DFT results

Compound  Symmetry  Case  Functional  Remark  Result
InGaZnO4  P2/m  Sn on Ga's site next to a vacancy of Zn, Ga and Zn ordered in rows, charge 0, spin 1/2, about C1 symmetry, nucleus: In with 6 O at 2.13 to 2.22 Å, 2.22 Å from the atom with the most spin, the lower in isotropic coupling's size of 2 such  DD-PBE0 on HSE06 geometries  this charge is never the stable one  C$_Q$(¹¹⁵In) 189 MHz; local spin population from Voronoi analysis -0.006 electrons
amorphous 1:3:6 indium-gallium-zinc oxide  -  Zn atom (neighbours O at 1.91, 1.98, 2.00 and 2.09 Å; nearest metal Ga at 2.76 Å; 3.48 Å from the defect) at interstitial H (charge 0; as H on metal; nearest metals Zn at 1.8 Å, Zn at 1.8 Å, Ga at 2.4 Å, Ga at 2.7 Å and Zn at 3.0 Å)  HSE06 on r²SCAN geometries  a learned potential made the glass; the structure isn't a minimum in HSE06; this form is never the stable one in HSE06  s-like net spin within the atom's PAW radius -0.001 electrons; l = 1 projected spin population in the atom's PAW augmentation sphere 0.000 electrons; d contribution to the atomic spin moment inside the PAW sphere 0.002 electrons
perovskite-type SrHfO$_3$ in which gallium replaces 1 of the hafnium atoms and fluorine replaces 1 of the oxygen atoms in 8 formula units  -  stress-free P1 cell, most stable ordering found, pseudocubic frame with a ≤ b ≤ c  GGA-PBEsol  the same calculation in r2SCAN+rVV10 missed its lab check  soft-mode frequency along the a axis 240 1/cm; soft TO mode frequency for E ∥ b 243 1/cm; soft-mode wavenumber along c 184 1/cm; fractional soft-mode contribution to ε$_{ion}$ along a 0.10; ratio of the soft-mode dielectric strength to the ionic permittivity along b 0.15; proportion of the ionic dielectric response along c arising from the soft phonon 0.18
SiHOCH$_3$* → SiOCH$_3$* + H* on Si-terminated HfSi(210) (b < c < a)  -  -  optB88-vdW//rev-vdW-DF2  not checked against measurements  ΔE of reaction with adsorbates at infinite separation 0.29 eV
gaseous SnMeI3  -  name: triiodo(methyl)tin  PBE0-D3(BJ)//ωB97X-D3(BJ)  not checked against measurements  vertical IP 9.02 eV; adiabatic ionization energy (AIE) 8.78 eV; adiabatic electron affinity (EA_a) 2.22 eV
HZO (HfZrO$_4$)  #7  Ga atom occupying a Hf lattice site, total spin moment of 0 μB in the -1 charge state and 1 μB in the -2 charge state  r²SCAN  one charge is never the lowest (negative U); one charge would lose its carrier to a band; the host also self-traps holes; such energies were too low in their lab check  vertical emission energy for radiative capture of a hole by the defect in charge state -2 3.47 eV
nickel monoaluminide (NiAl)  #221  freestanding 1.07-nm-thick (111)-oriented thin film, 13-atomic-layer slab, Al termination on both surfaces, 300 K, current ∥ [1$\bar{2}$1]  PBEsol on rescaled r²SCAN geometries  not checked against measurements  ballistic conductance normalised to width 9.46 G₀/nm; specific ballistic conductance G$_b$/A 0.683 ×10¹⁵ S/m²; ballistic conductance per unit area normalised by its bulk value 0.651; fraction of bulk conductivity at the same constant scattering time 0.676
elementary step CH$_2$CHCH* + O* → CH$_2$CHC* + OH* on Ru(0001)  -  -  optB88-vdW//rev-vdW-DF2  not checked against measurements  ΔE of reaction with adsorbates at infinite separation 0.37 eV
bare Mo(110)  -  ordered monolayer of the carboxylic acid C13H23F3O2 (R-COOH → RCOO* + ½ H2, R = 12,12,12-trifluorododecyl), 3.58 molecules per nm², 1 per cell  BEEF-vdW on rev-vdW-DF2 geometries  not checked against measurements  substrate workfunction (WF) before SAM deposition 4.79 eV
electron-impact cracking of RuF2(CO)4 gas to RuF(CO)4⁺ + F + 2e⁻  -  -  B2GP-PLYP-D3(BJ)//ωB97X-D3(BJ)  not checked against measurements  thermochemical threshold E$_{th}$(0 K) 11.47 eV
Hf$_{0.5}$Zr$_{0.5}$O$_2$ in the monoclinic P21/c phase, Ta substituting on 3.12% of cation sites and N on 1.56% of anion sites  -  0 GPa, Zr$_{16}$Hf$_{15}$TaO$_{63}$N quasirandom supercell, single configuration  HSE  not checked against measurements  pseudocubic lattice parameter, shortest axis 5.135 angstrom; second-longest pseudocubic lattice parameter 5.180 angstrom; longest edge of the pseudocubic cell 5.312 angstrom
Si0.5Ge0.5(100)-(2×1), with one H on each dimer atom  -  reaction Ge-H* + HfCl4 → Ge-HfCl3* + HCl, 1.22 nm² cell  ωB97M-V//r²SCAN+rVV10  not checked against measurements; one random arrangement of the alloy  reaction energy before product desorption, relative to the separated reactants 0.72 eV; energy of the separated products relative to the separated reactants 1.13 eV; desorption energy of the gaseous by-product 0.41 eV
the gas-phase dissociation ZnBr → Zn + Br  -  -  PBE0-D3(BJ)//ωB97X-D3(BJ)  not checked against measurements  bond dissociation energy at 0 K 1.75 eV
amorphous In-Zn oxide (In:Zn = 1:3)  -  O atom (bonded to 3 In and 1 Zn at 1.93 to 2.33 Å), defect-free, quenched sample 3  HSE06 on r²SCAN geometries  such values missed their lab check; a learned potential made the glass; the sign means little, as η is near 1  ¹⁷O NMR quadrupolar coupling parameter C_Q 3.60 MHz
amorphous 3:1:2 indium-gallium-zinc oxide  -  O atom (neighbours Zn at 1.90 Å (which has 4 O), In at 2.11 Å (4 O), In at 2.17 Å (6 O), In at 2.29 Å (5 O); 2.57 Å from the defect) at an O vacancy holding two H (charge 0; as two H on metals; the missing O was bonded to 2 In and 1 Ga; nearest metals Ga at 1.8 Å, In at 2.1 Å, In at 2.4 Å, Ga at 3.4 Å and Zn at 3.5 Å)  r²SCAN ΔSCF  not checked against measurements; a learned potential made the glass  core-electron binding energy shift ΔCEBE of O 1s from the O mean in the defect-free film -0.23 eV
amorphous SiO$_2$ film surface with an areal OH density of 4.1/nm²  -  GeH4 adsorbed, 1.45 nm² surface unit cell  rev-vdW-DF2//r²SCAN+rVV10  not checked against measurements; one patch of a glass that a learned potential made; the reference surface relaxed to a lower form; the slab has a lower form  molecular E$_{ads}$, negative for exothermic adsorption -0.29 eV